Calculated properties

Task: estimate the r²SCAN+rVV10 result for the reaction C4H10N* → C4H9* + HN* at a full inhibitor layer of butylamine (bound by BuNH2 → C4H10N* + ½ H2; 6.1 per nm²) on bare tungsten(110) (in-plane cell area 1.48 nm²).
Answer: dTS(N–C) of the bond cleaved in the reaction 2.09 Å and lower bound on the imaginary frequency of the transition state 556 cm-1

Task: estimate the r²SCAN+rVV10 result for the reaction NMe2* → NMe* + CH3* (ligand's decomposition on a metal; following HNMe2 → NMe2* + H) on bare Ir(111) (1.02 nm² cell).
Answer: TS bond length of the N–C bond that is cleaved 2.07 Å and lower bound on the imaginary frequency of the transition state 770 cm-1